Calculated properties

Y₅In₂Ga in Pbam, orthorhombic
functional: DFT (r2SCAN)
absorption cross section per unit volume of a small sphere in water from 400 to 700 nm: 20 μm²/μm³
absorption cross section per unit volume of a small sphere in water from 700 to 1350 nm: 5.1 μm²/μm³

ScNi₂Al₂ in P4/nmm, tetragonal
functional: DFT (r2SCAN)
absorption cross section per unit volume of a small sphere in water from 400 to 700 nm: 20 μm²/μm³
absorption cross section per unit volume of a small sphere in water from 700 to 1350 nm: 5.7 μm²/μm³

SrPd₂Ge₂ in P4/nmm, tetragonal
functional: DFT (r2SCAN)
absorption cross section per unit volume of a small sphere in water from 400 to 700 nm: 38 μm²/μm³
absorption cross section per unit volume of a small sphere in water from 700 to 1350 nm: 3.8 μm²/μm³

LaMg₁₁Rh in C2/m, monoclinic
functional: DFT (r2SCAN)
absorption cross section per unit volume of a small sphere in water from 400 to 700 nm: 17 μm²/μm³
absorption cross section per unit volume of a small sphere in water from 700 to 1350 nm: 4.0 μm²/μm³